First-principles data

compound; space group; system; theory; remark; result
monoclinic hafnium oxide; P21/c, no. 14; (S_O–v_O) defect complex, O sites: CN = 3 to Hf, d_avg = 2.08 Å, and CN = 3 to Hf, d_avg = 2.08 Å, M = 1 μB (q = -1), 0 μB (q = -2); DFT-HSE06; "it has rearranged away from the named sites; one charge is never the lowest (negative U); the host also self-traps holes; such energies were too low in their lab check"; vertical emission energy for radiative hole capture at charge state -2 4.60 eV
4H-silicon carbide; -; (Ti_Si–v_Si) defect complex, first defect on the hexagonal (h) and second on the cubic (k) Si site, net magnetic moment 2 μB when the charge is -2 and 1 μB when it is -3; DD-r2SCAN; such values missed their lab check; "Eem^vert (e⁻ capture, initial q = -2) 0.30 eV; vertical optical ionization energy, electron to the conduction band, initial charge state -3 1.12 eV; vertical emission energy for radiative hole capture at charge state -3 2.38 eV; E_abs for hole photoemission to the valence band from q = -2 (vertical) 3.20 eV"